Computed values

At the r2SCAN+rVV10 level, the reaction Ge-Se + HBr → Ge-Br + H-Se of one molecule with one Ge-Se bond in amorphous GeSe2 (at one 2.65 Å bond picked as typical, with the attacked Ge bonded to 3 Se, and the leaving Se to 3 Ge at angles of 97° and 105° to the bond) (remark: this method missed its lab check on reaction energies; a learned potential made the glass; the attacked bond doesn't fully break) shows a change in Gibbs free energy on reaction at 1 bar per gaseous species and 25 °C of 1.16 eV, a change in Gibbs free energy on reaction at 1 bar per gaseous species and 400 °C of 1.68 eV and a change in Gibbs free energy on reaction at 1 bar per gaseous species and 900 °C of 2.34 eV. At the harmonic transition-state theory on r2SCAN+rVV10//rev-vdW-DF2 level, adsorbed SiH2Cl2 → adsorbed SiHCl2 + adsorbed H on Co/Si-terminated CoSi(100) bearing 1.3 iPr-amd ligands per nm² (1.56 nm² cell, iPr-amd: N,N'-diisopropylacetamidinate) (remark: the same calculation in rev-vdW-DF2 missed its lab check on clean surfaces' barriers; the slab's lower magnetic state isn't used) shows a base-10 logarithm of the per-site reverse rate constant in s⁻¹ at 300 °C and unit coverages of 8.1 and a log10 of the reactive sticking probability at 300 °C, assuming no blocking by the layer of 0.0. According to r2SCAN+rVV10 on rev-vdW-DF2 geometries, an ordered monolayer of the phosphonic acid C11H25O3P (R-PO(OH)2 → RPO3H* + ½ H2, R = undecyl) on pristine Rh(111) (molecules packed at 4.6 per nm², 2 to a cell) (remark: this kind of calculation missed its lab check; such changes were mostly too negative) has a work function shift ΔΦ on coating of -1.46 eV. According to LAK on r2SCAN geometries, the P63mc phase of ZnO incorporating 2.6×10²¹ P atoms per cm³ in place of 6.25% of its Zn atoms (neutral dopants repeated periodically, r2SCAN lattice constants of the undoped host, site symmetry m (C_s), SOC neglected) (remark: the same calculation in HSE06 missed its lab check; the Fermi level is uncertain) has an E_F − E_V of 3.277 eV and an optical band gap widening of 2.041 eV. According to HSE, a defect pair of Al substituting for Si and N substituting for O in zircon-type hafnium silicate (charge +1, spin 1/2, about C1 symmetry, nucleus: O with 1 Si at 1.60 Å and 2 Hf at 2.13 to 2.33 Å, 2.49 Å from the atom with the most spin) (remark: this charge is never the stable one) has a PAW-sphere p spin population of the atom of 0.042 electrons. At the HISS level, F substituting for O in cubic yttria in #206 (μ_tot(q = 0) = 1 μB, μ_tot(q = -1) = 0 μB, q = 0 in a metastable atomic configuration) (remark: it has rearranged away from the named sites; such values missed their lab check) shows an E_em^vert (e⁻ capture, initial q = 0) of 0.23 eV and a vertical photoionization energy for electron emission from charge state -1 of 1.96 eV. At the harmonic transition-state theory on RPBE//rev-vdW-DF2 level, the reaction CH3OH* → CH3* + OH* on Mo(321) precovered with 2.7 CH2CHCH2 per nm² (1.11 nm² cell) (remark: a structure isn't fully relaxed; any barrier to entering the layer is left out) shows a log10 of the reactive sticking probability at 300 °C, assuming no blocking by the layer of -9.6. According to r2SCAN-D4//ωB97X-D3(BJ), the gas-phase dissociative ionization e⁻ + AsCl2(OiPr) → AsCl2⁺ + OiPr + 2 e⁻ (remark: not checked against measurements) has a thermochemical threshold at 0 K of 11.73 eV.